Relaxed structures from a DFT study of a Mo vacancy near the interface of amorphous SiO2 on monolayer MoS2

They can include metastable forms and reference structures, such as a clean host or a free molecule. Learned potentials proposed many of the starting structures, and made any amorphous part.

A periodic cell (H8Mo15O86S32Si41, charge -1, net moment 1 μB), relaxed in r2SCAN+rVV10:
182
Lattice="12.6898 0 0 0 10.9897 0 0 0 22.2049" pbc="T T T"
S 0.529 0.044 1.489
S 3.733 0.051 1.472
S 6.911 0.141 1.538
S 2.129 2.874 1.487
S 5.358 2.894 1.488
S 11.618 2.916 1.525
S 6.957 5.644 1.533
S 3.83 5.656 1.543
S 5.346 8.371 1.543
S 10.067 0.136 1.56
S 8.495 2.882 1.555
S 10.061 5.645 1.588
S 2.13 8.263 1.641
S 8.501 8.398 1.553
S 11.626 8.366 1.594
S 0.501 5.652 1.679
Mo 0.499 1.89 2.988
Mo 3.78 1.905 2.969
Mo 6.895 1.971 3.094
Mo 10.076 1.972 3.11
Mo 5.358 4.73 3.062
Mo 8.487 4.716 3.119
Mo 11.61 4.737 3.145
Mo 3.81 7.412 3.131
Mo 6.931 7.472 3.099
Mo 10.042 7.477 3.145
Mo 2.14 10.188 3.086
Mo 5.321 10.211 3.077
Mo 8.475 10.216 3.111
Mo 11.647 10.205 3.116
Mo 0.466 7.43 3.189
S 2.129 3.616 3.385
S 0.586 0.161 4.631
S 3.708 0.173 4.606
S 5.248 2.893 4.611
S 11.722 2.88 4.627
S 5.362 8.402 4.638
S 10.055 0.142 4.658
S 6.879 0.151 4.654
S 8.478 2.874 4.669
S 6.909 5.633 4.656
S 10.02 5.633 4.696
S 3.833 5.675 4.664
S 2.155 8.339 4.667
S 8.462 8.397 4.686
S 11.603 8.422 4.713
S 0.385 5.701 4.809
H 4.863 8.947 6.716
H 11.752 6.426 6.93
H 10.592 0.904 6.964
O 11.479 1.202 7.186
O 4.638 9.579 7.413
H 10.332 8.25 7.638
O 11.048 3.865 7.688
O 11.184 6.533 7.714
O 9.77 9.041 7.689
O 0.774 2.707 7.947
Si 11.838 2.503 8.049
O 7.276 9.789 7.981
Si 5.75 10.052 8.466
Si 10.946 5.198 8.613
Si 8.518 9.021 8.695
O 5.452 0.621 8.785
O 3.229 2.088 8.897
O 8.109 7.521 9.136
Si 1.675 2.288 9.236
O 9.46 5.276 9.252
Si 4.691 1.8 9.549
O 5.623 3.105 9.47
O 6.734 5.368 9.499
O 11.517 2.208 9.639
O 1.047 0.873 9.795
O 12.092 5.07 9.756
Si 8.155 6.071 9.8
O 5.633 9.236 9.863
O 8.846 9.799 10.077
Si 5.645 4.485 10.294
O 4.164 5.115 10.265
O 1.438 3.423 10.394
O 1.74 6.02 10.448
O 11.306 10.697 10.439
Si 12.25 1.019 10.458
Si 0.679 4.823 10.703
O 3.756 7.629 10.727
Si 3.226 6.161 11.048
Si 9.793 10.654 11.025
O 9.21 1.189 11.124
O 4.52 1.545 11.144
Si 4.626 8.916 11.06
O 3.579 10.13 11.291
O 8.226 6.027 11.424
O 5.967 4.338 11.888
O 12.531 1.427 12.009
O 10.669 5.943 12.007
Si 3.849 0.485 12.153
O 9.26 3.616 12.189
O 0.283 4.942 12.294
O 7.086 2.104 12.413
Si 8.71 2.1 12.367
Si 9.259 5.24 12.37
O 5.534 8.711 12.396
O 0.855 10.034 12.52
O 9.794 10.033 12.534
O 2.462 1.112 12.687
O 3.217 5.914 12.664
O 12.645 7.563 12.756
Si 0.935 0.63 12.891
Si 11.997 6.09 12.912
Si 6.164 3.261 13.068
O 4.858 0.053 13.353
Si 0.802 8.731 13.469
O 7.385 10.295 13.545
Si 5.863 9.785 13.568
O 9.167 1.287 13.716
O 4.765 2.746 13.717
O 2.32 8.186 13.71
Si 8.944 10.655 13.779
O 8.984 5.54 13.926
Si 2.876 6.693 14.039
O 6.984 3.863 14.342
O 0.535 0.837 14.435
O 11.518 5.962 14.462
O 1.693 5.967 14.909
O 4.236 6.784 14.93
O 0.153 9.235 14.884
O 5.613 9.068 14.984
Si 10.012 6.003 15.079
Si 4.166 2.812 15.227
O 2.914 3.798 15.228
O 9.456 10.045 15.168
O 9.42 7.436 15.535
Si 0.371 10.69 15.576
O 3.677 1.362 15.739
Si 6.872 3.637 15.943
Si 4.901 7.92 15.868
Si 1.899 4.778 15.998
O 5.296 3.395 16.244
O 10.032 4.968 16.319
Si 9.335 8.871 16.268
O 7.702 2.314 16.41
O 1.738 10.662 16.433
O 11.858 0.178 16.497
O 0.601 3.901 16.469
O 3.743 8.63 16.748
O 7.474 4.878 16.801
O 6.02 7.353 16.913
Si 2.773 0.796 16.954
O 7.94 9.109 17.087
O 10.606 8.899 17.243
O 2.541 5.395 17.356
Si 8.95 4.879 17.523
O 9.701 1.07 17.588
O 1.977 2 17.675
Si 8.463 2.062 17.834
Si 0.705 3.004 17.846
Si 11.259 0.789 17.86
O 3.731 0.04 18.007
Si 6.763 8.375 17.958
O 12.065 2.16 18.194
Si 3.936 9.426 18.153
O 9.061 3.49 18.34
O 9.251 6.122 18.479
O 5.532 9.293 18.539
O 0.082 8.475 18.665
Si 11.254 9.046 18.718
H 6.905 0.747 18.814
O 7.446 1.526 18.966
O 1.074 4.027 19.044
Si 2.203 5.21 18.953
O 11.361 10.65 19.027
O 2.801 8.856 19.145
O 7.507 7.8 19.267
H 4.015 4.043 19.593
O 1.622 6.565 19.569
Si 1.388 8.161 19.602
Si 8.975 7.198 19.661
O 10.212 8.262 19.693
O 3.542 4.855 19.781
O 0.943 8.716 21.037
O 8.914 6.525 21.11
H 8.084 6.233 21.502
H 1.475 8.54 21.83

A periodic cell (H8Mo15O86S32Si41, charge -2, net moment 2 μB), relaxed in r2SCAN+rVV10:
182
Lattice="12.6898 0 0 0 10.9897 0 0 0 22.2049" pbc="T T T"
S 2.126 2.694 1.438
S 5.275 2.838 1.447
S 3.832 5.639 1.364
S 0.538 0.033 1.524
S 3.7 0.005 1.477
S 6.899 0.108 1.48
S 10.076 0.119 1.519
S 8.505 2.853 1.495
S 6.96 5.612 1.459
S 5.334 8.345 1.472
S 8.508 8.372 1.503
S 11.708 2.898 1.579
S 10.109 5.598 1.58
S 2.093 8.235 1.583
S 11.639 8.316 1.571
S 0.623 5.536 1.802
Mo 3.678 1.867 2.989
Mo 6.88 1.944 3.023
Mo 5.31 4.713 2.959
Mo 3.773 7.373 3.027
Mo 6.919 7.438 3.026
Mo 5.318 10.166 3.031
Mo 0.597 1.867 3.073
Mo 10.074 1.949 3.077
Mo 8.478 4.677 3.061
Mo 10.033 7.444 3.113
Mo 2.132 10.108 3.076
Mo 8.468 10.192 3.062
Mo 11.632 10.164 3.09
Mo 11.635 4.728 3.196
Mo 0.475 7.398 3.188
S 2.136 2.787 4.547
S 5.244 2.875 4.527
S 3.707 5.564 4.476
S 0.558 0.043 4.636
S 3.726 0.07 4.59
S 6.867 0.131 4.597
S 10.044 0.119 4.621
S 8.451 2.846 4.612
S 11.697 2.828 4.644
S 6.864 5.594 4.568
S 2.175 8.268 4.641
S 5.329 8.333 4.565
S 8.434 8.369 4.63
S 9.971 5.611 4.674
S 11.582 8.385 4.687
S 0.348 5.696 4.889
H 10.965 0.996 6.514
H 4.908 8.944 6.634
H 11.739 6.408 6.829
O 11.113 1.18 7.45
O 4.66 9.351 7.479
O 11.191 6.55 7.633
H 10.279 8.134 7.587
O 11.01 3.892 7.707
O 9.729 8.935 7.651
O 0.686 2.668 7.91
O 7.275 9.817 7.984
Si 11.744 2.505 8.078
Si 5.738 10.032 8.445
O 5.364 0.608 8.645
Si 10.943 5.255 8.576
Si 8.504 9.009 8.673
O 3.192 2.124 8.836
Si 1.636 2.312 9.179
O 9.467 5.366 9.24
O 8.002 7.546 9.168
Si 4.645 1.773 9.471
O 5.614 3.057 9.459
O 6.735 5.321 9.497
O 11.525 2.269 9.7
O 12.099 5.166 9.719
O 1.048 0.907 9.807
Si 8.126 6.087 9.796
O 5.648 9.355 9.919
O 8.895 9.783 10.044
O 1.425 3.476 10.317
Si 5.643 4.436 10.283
O 4.153 5.048 10.278
O 1.768 6.063 10.438
Si 12.258 1.06 10.481
O 11.331 10.728 10.459
Si 0.683 4.875 10.651
O 3.88 7.569 10.7
Si 3.257 6.142 11.043
Si 9.806 10.656 11.001
O 9.197 1.182 11.108
O 4.48 1.454 11.059
Si 4.655 8.902 11.078
O 8.203 6.026 11.423
O 3.534 10.041 11.356
O 5.975 4.303 11.879
O 12.55 1.452 12.036
O 10.655 5.938 11.989
Si 3.837 0.442 12.129
O 9.24 3.613 12.177
O 0.288 4.969 12.248
O 7.082 2.074 12.414
Si 8.707 2.09 12.352
Si 9.244 5.238 12.358
O 5.563 8.696 12.417
O 0.847 10.04 12.531
O 9.795 10.031 12.514
O 2.476 1.098 12.693
O 3.216 5.914 12.664
O 12.624 7.578 12.747
Si 0.944 0.633 12.905
Si 11.99 6.095 12.88
Si 6.171 3.24 13.069
O 4.884 0.062 13.317
Si 0.791 8.73 13.471
Si 5.877 9.793 13.57
O 7.401 10.295 13.56
O 9.184 1.287 13.701
O 4.768 2.74 13.719
O 2.304 8.171 13.712
Si 8.963 10.654 13.767
O 8.986 5.542 13.918
Si 2.884 6.689 14.045
O 7.005 3.84 14.335
O 11.529 5.949 14.433
O 0.555 0.835 14.453
O 4.264 6.797 14.904
O 0.152 9.233 14.891
O 1.735 5.965 14.958
O 5.604 9.101 14.996
Si 10.027 6 15.062
Si 4.186 2.8 15.238
O 9.486 10.045 15.153
O 2.936 3.789 15.259
O 9.452 7.438 15.523
Si 0.396 10.683 15.59
O 3.705 1.348 15.753
Si 6.896 3.625 15.94
Si 4.918 7.923 15.861
Si 1.947 4.779 16.053
O 5.324 3.384 16.239
O 10.056 4.96 16.296
Si 9.354 8.873 16.258
O 7.722 2.302 16.416
O 1.776 10.636 16.421
O 11.903 0.184 16.527
O 0.64 3.916 16.523
O 7.505 4.873 16.782
O 3.752 8.599 16.755
O 6.05 7.35 16.889
Si 2.797 0.775 16.964
O 7.954 9.106 17.067
O 10.616 8.915 17.24
O 2.606 5.377 17.413
Si 8.979 4.877 17.506
O 9.737 1.083 17.582
O 1.983 1.967 17.677
Si 8.492 2.062 17.838
Si 11.288 0.797 17.883
Si 0.744 2.998 17.89
Si 6.786 8.366 17.947
O 3.75 0.009 18.012
O 12.091 2.167 18.227
Si 3.948 9.395 18.161
O 9.095 3.494 18.328
O 9.287 6.132 18.441
O 5.545 9.263 18.537
O 0.096 8.49 18.63
Si 11.265 9.05 18.716
H 6.817 0.865 18.793
O 7.499 1.513 18.979
Si 2.235 5.215 19.007
O 11.367 10.651 19.043
O 1.128 4.009 19.089
O 2.814 8.817 19.147
O 7.536 7.79 19.251
O 1.562 6.558 19.574
Si 9 7.179 19.649
Si 1.377 8.162 19.598
O 10.232 8.251 19.685
O 3.605 4.866 19.776
H 3.657 4.972 20.734
O 0.916 8.754 21.007
O 8.944 6.453 21.066
H 8.131 6.261 21.547
H 1.413 8.588 21.828

A periodic cell (H8Mo15O86S32Si41, charge -1, net moment 3 μB), relaxed in r2SCAN+rVV10:
182
Lattice="12.6898 0 0 0 10.9897 0 0 0 22.2049" pbc="T T T"
S 3.829 5.584 1.408
S 0.573 0.079 1.501
S 3.721 0.05 1.458
S 6.921 0.105 1.472
S 10.098 0.125 1.505
S 5.334 2.835 1.451
S 2.175 2.854 1.517
S 8.527 2.857 1.486
S 11.71 2.896 1.535
S 6.969 5.61 1.455
S 10.107 5.614 1.546
S 5.341 8.339 1.467
S 8.521 8.373 1.487
S 11.653 8.356 1.546
S 2.13 8.256 1.565
S 0.591 5.59 1.703
Mo 3.756 1.885 3.004
Mo 6.922 1.938 3.024
Mo 5.361 4.692 2.98
Mo 3.784 7.364 3.027
Mo 6.936 7.439 3.019
Mo 5.328 10.175 3.02
Mo 8.493 10.191 3.046
Mo 0.592 1.912 3.05
Mo 10.098 1.955 3.063
Mo 8.499 4.684 3.05
Mo 11.647 4.733 3.142
Mo 0.489 7.408 3.142
Mo 10.056 7.457 3.088
Mo 2.157 10.144 3.056
Mo 11.664 10.199 3.077
S 2.192 2.906 4.489
S 3.735 5.551 4.489
S 0.599 0.095 4.62
S 3.741 0.09 4.587
S 6.895 0.116 4.588
S 10.061 0.123 4.609
S 5.313 2.861 4.553
S 8.491 2.852 4.607
S 11.713 2.855 4.612
S 6.901 5.605 4.577
S 10.008 5.621 4.647
S 2.183 8.284 4.616
S 5.344 8.331 4.553
S 8.463 8.371 4.618
S 11.613 8.4 4.661
S 0.384 5.687 4.804
H 4.897 8.998 6.648
H 11.74 6.403 6.917
O 11.459 1.183 7.147
H 10.646 0.678 7.23
O 4.681 9.672 7.307
H 10.341 8.298 7.64
O 11.04 3.837 7.672
O 11.167 6.508 7.698
O 9.786 9.091 7.719
O 0.76 2.683 7.934
Si 11.825 2.471 8.035
O 7.282 9.799 7.999
Si 5.744 10.056 8.445
Si 10.935 5.171 8.596
Si 8.517 9.023 8.71
O 5.454 0.607 8.841
O 3.219 2.061 8.896
O 8.128 7.506 9.102
Si 1.661 2.262 9.222
O 9.448 5.248 9.235
O 5.596 3.117 9.465
O 6.726 5.369 9.494
Si 4.678 1.804 9.567
O 11.493 2.168 9.619
O 12.078 5.041 9.742
O 1.031 0.845 9.777
Si 8.154 6.061 9.784
O 5.556 9.147 9.773
O 8.823 9.774 10.112
Si 5.636 4.494 10.299
O 4.166 5.147 10.277
Si 12.238 0.99 10.446
O 1.419 3.393 10.382
O 1.724 5.99 10.44
O 11.288 10.671 10.428
Si 0.663 4.795 10.693
O 3.681 7.644 10.796
Si 4.601 8.917 11.034
Si 9.783 10.642 11.039
O 9.204 1.179 11.126
Si 3.196 6.153 11.071
O 4.505 1.586 11.167
O 3.595 10.166 11.255
O 8.226 6.03 11.407
O 5.963 4.338 11.89
O 12.521 1.401 11.994
O 10.667 5.947 11.989
Si 3.844 0.499 12.157
O 9.256 3.617 12.174
O 0.266 4.917 12.283
O 5.559 8.744 12.338
O 7.08 2.106 12.406
Si 8.705 2.102 12.362
Si 9.258 5.242 12.357
O 0.866 10.017 12.518
O 9.802 10.037 12.552
O 2.449 1.107 12.691
O 3.168 5.876 12.681
O 12.662 7.547 12.742
Si 0.924 0.614 12.888
Si 11.995 6.082 12.896
Si 6.161 3.261 13.073
O 4.847 0.049 13.353
Si 0.806 8.715 13.471
Si 5.868 9.788 13.543
O 7.384 10.315 13.532
O 9.167 1.299 13.715
O 4.764 2.751 13.732
O 2.321 8.166 13.726
Si 8.942 10.668 13.786
O 8.984 5.546 13.911
Si 2.867 6.67 14.059
O 6.997 3.854 14.341
O 0.508 0.823 14.426
O 11.517 5.966 14.444
O 4.252 6.757 14.909
O 5.63 9.034 14.941
O 0.146 9.223 14.879
O 1.703 5.968 14.97
Si 10.013 6.009 15.065
O 9.443 10.057 15.176
Si 4.178 2.816 15.25
O 2.924 3.801 15.269
O 9.421 7.442 15.522
Si 0.377 10.677 15.573
O 3.698 1.363 15.762
Si 4.918 7.898 15.839
Si 6.887 3.633 15.945
Si 1.92 4.778 16.059
O 5.314 3.402 16.25
O 10.047 4.969 16.299
Si 9.322 8.872 16.265
O 7.707 2.304 16.414
O 1.764 10.646 16.394
O 11.888 0.166 16.522
O 0.62 3.906 16.525
O 3.758 8.616 16.71
O 7.5 4.874 16.794
O 6.032 7.333 16.889
Si 2.781 0.778 16.959
O 7.926 9.101 17.08
O 10.587 8.904 17.244
O 2.57 5.384 17.422
Si 8.976 4.87 17.511
O 9.719 1.067 17.578
O 1.965 1.96 17.686
Si 8.48 2.056 17.832
Si 11.271 0.784 17.874
Si 0.721 2.988 17.889
Si 6.76 8.35 17.949
O 3.725 0 18.008
Si 3.932 9.386 18.131
O 12.07 2.154 18.225
O 9.094 3.482 18.326
O 9.283 6.113 18.466
O 5.519 9.244 18.54
O 0.068 8.465 18.628
Si 11.243 9.043 18.713
H 6.785 0.885 18.769
O 7.486 1.507 18.975
Si 2.202 5.205 19.01
O 11.356 10.642 19.04
O 1.097 3.999 19.094
O 2.794 8.785 19.103
O 7.513 7.767 19.25
O 1.541 6.544 19.607
Si 8.985 7.18 19.648
Si 1.36 8.149 19.577
O 10.213 8.254 19.696
O 3.576 4.842 19.773
H 3.624 4.947 20.73
O 0.925 8.774 20.989
O 8.922 6.503 21.097
H 8.098 6.153 21.45
H 1.459 8.616 21.783

A periodic cell (H8Mo15O86S32Si41, charge -3, net moment 1 μB), relaxed in r2SCAN+rVV10:
182
Lattice="12.6898 0 0 0 10.9897 0 0 0 22.2049" pbc="T T T"
S 3.63 5.664 1.34
S 1.945 2.735 1.418
S 5.122 2.859 1.424
S 5.159 8.378 1.449
S 0.369 0.051 1.5
S 3.527 0.054 1.464
S 6.727 0.14 1.466
S 9.901 0.161 1.503
S 8.332 2.893 1.48
S 6.743 5.636 1.453
S 8.318 8.405 1.489
S 11.544 2.946 1.566
S 9.901 5.653 1.564
S 1.914 8.259 1.577
S 11.451 8.36 1.554
S 0.413 5.59 1.789
Mo 0.453 1.886 3.039
Mo 3.546 1.924 2.975
Mo 6.714 1.976 3.011
Mo 5.119 4.701 2.952
Mo 8.278 4.721 3.045
Mo 3.61 7.391 3.002
Mo 6.729 7.469 3.015
Mo 5.139 10.196 3.014
Mo 8.295 10.228 3.048
Mo 9.906 1.988 3.058
Mo 9.842 7.493 3.102
Mo 1.96 10.14 3.058
Mo 11.454 10.203 3.074
Mo 11.434 4.783 3.172
Mo 0.281 7.449 3.174
S 3.478 5.572 4.418
S 1.961 2.847 4.503
S 5.091 2.892 4.535
S 0.391 0.076 4.618
S 3.555 0.114 4.569
S 6.693 0.158 4.58
S 9.871 0.165 4.608
S 8.285 2.886 4.593
S 11.546 2.87 4.61
S 6.661 5.619 4.557
S 2.002 8.294 4.619
S 5.142 8.367 4.554
S 8.246 8.408 4.62
S 9.771 5.656 4.659
S 11.395 8.432 4.675
S 0.153 5.738 4.874
H 10.98 0.992 6.489
H 4.87 9.002 6.602
H 11.699 6.37 6.714
O 11.132 1.165 7.428
H 10.295 8.118 7.536
O 4.701 9.281 7.521
O 11.208 6.536 7.568
O 11.028 3.878 7.701
O 9.774 8.931 7.667
O 0.71 2.654 7.883
Si 11.767 2.491 8.047
O 7.316 9.832 8.001
Si 5.771 10.021 8.442
Si 10.974 5.263 8.53
O 5.387 0.599 8.63
Si 8.539 9.004 8.67
O 3.228 2.133 8.818
Si 1.668 2.311 9.144
O 9.507 5.373 9.228
O 8.016 7.543 9.158
Si 4.673 1.761 9.46
O 5.657 3.034 9.485
O 6.772 5.301 9.5
O 11.561 2.254 9.677
O 12.142 5.192 9.675
O 1.094 0.905 9.791
Si 8.161 6.083 9.777
O 5.683 9.372 9.934
O 8.938 9.764 10.053
O 1.456 3.482 10.277
Si 5.691 4.417 10.3
O 4.196 5.018 10.31
O 1.822 6.065 10.419
Si 12.302 1.055 10.46
O 11.377 10.719 10.459
Si 0.722 4.886 10.604
O 3.955 7.542 10.726
O 4.486 1.428 11.044
Si 9.85 10.646 10.998
O 9.245 1.175 11.104
Si 3.3 6.125 11.053
Si 4.708 8.891 11.093
O 8.238 6.029 11.407
O 3.566 10.006 11.389
O 6.038 4.295 11.898
O 12.598 1.449 12.016
O 10.691 5.937 11.957
Si 3.869 0.424 12.133
O 9.275 3.614 12.171
O 0.326 4.97 12.204
Si 8.754 2.085 12.345
Si 9.281 5.243 12.337
O 7.128 2.059 12.41
O 5.628 8.698 12.426
O 0.887 10.031 12.53
O 9.836 10.031 12.516
O 2.514 1.079 12.717
O 3.226 5.895 12.673
O 12.662 7.579 12.718
Si 12.03 6.093 12.839
Si 0.975 0.626 12.901
Si 6.234 3.227 13.086
O 4.939 0.068 13.309
Si 0.823 8.72 13.467
Si 5.924 9.797 13.583
O 7.45 10.295 13.594
O 9.235 1.29 13.697
O 4.829 2.743 13.74
O 2.328 8.149 13.728
Si 9.016 10.657 13.776
O 9.028 5.566 13.894
Si 2.922 6.671 14.06
O 0.55 0.828 14.44
O 7.091 3.795 14.353
O 11.582 5.944 14.394
O 4.322 6.786 14.883
O 0.172 9.226 14.881
O 1.801 5.945 15.004
Si 10.084 6.01 15.031
O 5.618 9.11 15.002
O 9.559 10.056 15.158
Si 4.26 2.787 15.266
O 3.005 3.77 15.302
O 9.536 7.452 15.506
Si 0.439 10.673 15.582
O 3.797 1.329 15.772
Si 4.967 7.904 15.86
Si 6.977 3.602 15.964
Si 2.026 4.764 16.105
O 10.121 4.95 16.246
O 5.403 3.378 16.256
Si 9.401 8.879 16.26
O 1.852 10.617 16.35
O 7.801 2.29 16.467
O 11.983 0.17 16.566
O 0.718 3.903 16.575
O 7.585 4.862 16.786
O 3.789 8.539 16.765
O 6.118 7.329 16.859
Si 2.868 0.731 16.957
O 7.981 9.102 17.024
O 10.634 8.929 17.274
Si 9.072 4.89 17.483
O 2.693 5.352 17.463
O 9.82 1.08 17.637
O 2.046 1.915 17.672
Si 11.372 0.78 17.925
Si 8.589 2.081 17.88
Si 0.835 2.966 17.929
Si 6.843 8.346 17.936
O 3.78 10.93 18.013
Si 3.99 9.332 18.177
O 12.175 2.147 18.271
O 9.222 3.519 18.32
O 9.398 6.167 18.374
O 0.145 8.464 18.591
O 5.578 9.181 18.551
Si 11.323 9.034 18.738
O 7.524 1.512 18.942
O 1.248 3.952 19.134
Si 2.308 5.2 19.063
O 11.443 10.631 19.078
O 7.634 7.778 19.211
O 2.85 8.755 19.156
O 1.554 6.521 19.579
Si 9.081 7.151 19.637
Si 1.4 8.129 19.601
O 10.308 8.232 19.724
H 7.685 1.535 19.889
O 3.672 4.928 19.862
H 3.718 5.08 20.819
O 8.857 6.31 20.956
O 0.9 8.745 20.979
H 9.409 6.233 21.753
H 1.332 8.578 21.845

A periodic cell (H8Mo15O86S32Si41, charge -2, net moment 2 μB), relaxed in r2SCAN+rVV10:
182
Lattice="12.6898 0 0 0 10.9897 0 0 0 22.2049" pbc="T T T"
S 2.027 2.7 1.446
S 3.721 5.644 1.412
S 0.438 0.042 1.534
S 3.601 0.019 1.498
S 6.793 0.123 1.502
S 9.969 0.134 1.532
S 5.17 2.858 1.478
S 8.392 2.868 1.513
S 6.836 5.621 1.49
S 5.229 8.354 1.499
S 8.395 8.386 1.52
S 11.601 2.91 1.581
S 9.988 5.62 1.591
S 1.999 8.248 1.604
S 11.536 8.337 1.579
S 0.509 5.56 1.789
Mo 3.575 1.88 3.013
Mo 6.776 1.957 3.047
Mo 5.206 4.728 3.002
Mo 0.495 1.881 3.076
Mo 9.97 1.965 3.087
Mo 8.363 4.692 3.078
Mo 3.67 7.387 3.061
Mo 6.815 7.447 3.052
Mo 9.928 7.467 3.125
Mo 2.03 10.122 3.093
Mo 5.216 10.179 3.054
Mo 8.365 10.207 3.081
Mo 11.528 10.181 3.101
Mo 11.535 4.742 3.191
Mo 0.373 7.414 3.195
S 3.615 5.59 4.527
S 0.453 0.064 4.647
S 3.622 0.081 4.612
S 6.767 0.143 4.619
S 9.943 0.138 4.636
S 2.033 2.805 4.554
S 11.598 2.848 4.644
S 5.141 2.882 4.559
S 8.352 2.86 4.629
S 6.768 5.608 4.604
S 5.23 8.35 4.592
S 8.335 8.384 4.649
S 9.875 5.626 4.676
S 2.064 8.285 4.662
S 11.482 8.401 4.696
S 0.255 5.702 4.878
H 10.968 1.01 6.521
H 4.874 8.943 6.661
H 11.725 6.4 6.8
O 11.123 1.185 7.456
O 4.651 9.335 7.52
O 11.197 6.553 7.617
H 10.281 8.129 7.566
O 9.727 8.928 7.622
O 11.024 3.897 7.709
O 0.7 2.671 7.904
O 7.277 9.811 7.971
Si 11.758 2.511 8.082
Si 5.748 10.033 8.452
O 5.38 0.613 8.635
Si 10.961 5.265 8.571
Si 8.513 9.012 8.657
O 3.211 2.133 8.823
Si 1.655 2.32 9.169
O 9.489 5.374 9.244
O 8.02 7.553 9.172
Si 4.662 1.778 9.463
O 5.636 3.058 9.454
O 6.76 5.322 9.494
O 11.547 2.278 9.704
O 12.127 5.184 9.705
O 1.071 0.916 9.805
Si 8.147 6.093 9.798
O 5.68 9.378 9.937
O 8.918 9.802 10.014
O 1.449 3.488 10.302
Si 5.667 4.436 10.279
O 4.177 5.049 10.271
O 1.798 6.075 10.428
Si 12.282 1.067 10.482
O 11.354 10.736 10.456
Si 0.711 4.889 10.637
O 3.921 7.57 10.7
O 4.49 1.456 11.048
Si 3.286 6.146 11.036
Si 9.824 10.665 10.985
O 9.219 1.192 11.096
Si 4.685 8.907 11.088
O 8.222 6.031 11.425
O 3.556 10.038 11.366
O 6 4.304 11.874
O 12.576 1.457 12.036
O 10.678 5.942 11.98
Si 3.858 0.446 12.127
O 9.264 3.619 12.176
O 0.315 4.978 12.233
Si 8.733 2.094 12.346
O 7.108 2.077 12.413
Si 9.268 5.244 12.356
O 5.59 8.701 12.428
O 0.871 10.043 12.528
O 9.8 10.03 12.492
O 2.499 1.101 12.699
O 3.241 5.911 12.655
O 12.645 7.584 12.734
Si 0.967 0.636 12.907
Si 12.014 6.1 12.868
Si 6.201 3.245 13.068
O 4.915 0.076 13.309
Si 0.817 8.73 13.463
Si 5.898 9.802 13.579
O 7.425 10.296 13.588
O 9.215 1.286 13.69
O 4.8 2.747 13.721
O 2.328 8.167 13.702
Si 8.991 10.654 13.76
O 9.016 5.551 13.915
Si 2.909 6.685 14.036
O 7.038 3.848 14.331
O 11.561 5.951 14.423
O 0.571 0.834 14.453
O 1.761 5.958 14.948
O 4.288 6.796 14.895
O 0.182 9.229 14.887
O 5.596 9.119 15.002
Si 10.062 6.002 15.058
O 9.544 10.043 15.135
Si 4.224 2.805 15.242
O 2.968 3.785 15.261
O 9.493 7.44 15.527
Si 0.434 10.676 15.587
O 3.755 1.351 15.76
Si 6.935 3.632 15.937
Si 4.938 7.919 15.859
Si 1.975 4.776 16.047
O 5.362 3.397 16.239
Si 9.385 8.882 16.247
O 10.095 4.953 16.284
O 7.757 2.305 16.406
O 1.829 10.628 16.393
O 11.956 0.166 16.547
O 0.672 3.908 16.52
O 7.549 4.875 16.782
O 3.772 8.57 16.771
O 6.086 7.348 16.866
Si 2.838 0.766 16.958
O 7.968 9.128 17.023
O 10.624 8.923 17.257
O 2.631 5.382 17.405
Si 9.026 4.872 17.503
O 9.777 1.077 17.562
O 2.011 1.95 17.671
Si 8.532 2.056 17.824
Si 11.324 0.793 17.887
Si 0.779 2.99 17.886
Si 6.827 8.367 17.921
O 3.783 10.984 18.009
O 12.123 2.165 18.229
Si 3.981 9.381 18.166
O 9.14 3.484 18.318
O 9.356 6.118 18.44
O 5.582 9.249 18.53
O 0.134 8.504 18.61
Si 11.3 9.055 18.721
H 6.861 0.852 18.778
O 7.543 1.501 18.966
Si 2.264 5.217 18.999
O 1.168 4.001 19.083
O 11.392 10.655 19.055
O 7.608 7.796 19.202
O 2.848 8.814 19.163
O 1.578 6.556 19.564
Si 9.05 7.172 19.64
Si 1.403 8.162 19.59
O 10.293 8.237 19.705
O 3.637 4.88 19.765
H 3.697 4.992 20.721
O 8.799 6.446 21.033
O 0.918 8.745 20.996
H 9.469 6.262 21.707
H 1.397 8.577 21.828
